Simulation summary

r²SCAN+rVV10 run on Ni5AlTe2 (I4/mmm) finished: free-carrier plasma frequency = 3.02 eV, root-mean-square Fermi velocity = 3.99 ×10⁵ m/s, ρλ = 22.9 ×10⁻¹⁶ Ω m², minimum plasma energy ħω_p = 1.50 eV, max. plasma freq. = 3.54 eV, product of resistivity and electron mean free path along the most favourable axis = 16.4 ×10⁻¹⁶ Ω m²
r²SCAN run on TiFeSb (Pnma) finished: avg. Bader vol. (Ti) = 11.7 Å^3, avg. Bader vol. (Fe) = 13.9 Å^3, avg. Bader vol. (Sb) = 25.7 Å^3